| formula | space group | case | method | result |
|---|---|---|---|---|
| wurtzite SiGe | P63mc | -2.4% biaxial strain in the (0001) plane | PBEsol on HSE06 bands + spin-orbit coupling | electron mobility μe normal to the strain plane at 300 K 636.0 cm² V⁻¹ s⁻¹ |
| ScInN2 | P4/nmm | +0.75% biaxial strain in the (001) plane | PBEsol on HSE06 bands + spin-orbit coupling | electron mobility μe normal to the strain plane at 300 K 0.001 cm² V⁻¹ s⁻¹; μh (300 K, perpendicular to the strained plane) 37.19 cm² V⁻¹ s⁻¹ |
| AlB2P2As | I-4m2, no. 119 | under biaxial strain of +1% in the (001) plane | PBEsol on HSE06 bands + spin-orbit coupling | electron mobility μe normal to the strain plane at 300 K 30.17 cm² V⁻¹ s⁻¹ |
| chalcopyrite BeSiN2 | I-42d | +1.5% biaxial strain in the (100) plane | PBEsol on HSE06 bands + spin-orbit coupling | electron mobility μe normal to the strain plane at 300 K 635.8 cm² V⁻¹ s⁻¹; isotropically averaged hole mobility (T = 300 K) 90.29 cm² V⁻¹ s⁻¹; mean mobility of holes parallel to the strained plane at 300 K 83.24 cm² V⁻¹ s⁻¹; μh (300 K, perpendicular to the strained plane) 104.4 cm² V⁻¹ s⁻¹ |
| GeC | R-3m, no. 166 | under biaxial strain of -1.5% in the (10-10) plane | PBEsol on HSE06 bands + spin-orbit coupling | electron mobility μe normal to the strain plane at 300 K 407.6 cm² V⁻¹ s⁻¹ |